RPBE//rev-vdW-DF2 run on conversion of acac* and O* into CH₃C(O)CHC(CH₂)O* and OH* over Mo(321), acac: acetylacetonate finished: E_act vs. separately adsorbed reactants = 1.04 eV
r2SCAN+rVV10//rev-vdW-DF2 run on reaction BF* + H* → HF* + B* on Ru(0001) (remark: the same calculation in rev-vdW-DF2 missed its lab check) finished: E_act vs. separately adsorbed reactants = 2.60 eV
RPBE//rev-vdW-DF2 run on cyclo[CH₂CH₂CHCHCH₂CHCHCH]* + O* → cyclo[CCH₂CH₂CHCHCH₂CHCH]* + OH* on Rh(211) finished: E_act vs. separately adsorbed reactants = 1.39 eV